Crystal, Symmetry, Theory, Remark, Mixing energy relative to ScGe₂SbSe₅ and ScGe₂SbS₅ in the Cm structure [meV per atom]
ScGe₂SbSe₂S₃, "Cm, no. 8", r²SCAN+rVV10, doubtful: the cell and its end members may not have kept one structure, 5.708
ScGe₂SbSeS₄, "Cm, no. 8", LDA, doubtful: it includes the strain energy of another functional's geometry, 8.670